Computed values

ordered Hg0.5Cd0.5P4 (space group #2) was studied in r²SCANh, where its calculated smallest direct band-gap energy Eg,dir equals 1.41 eV, its bandgap calculated with spin–orbit coupling (SOC) equals 1.33 eV, its crystal density equals 4.43 g cm⁻³ and its formation energy ΔEcp relative to the most competing phases equals 20 meV per atom.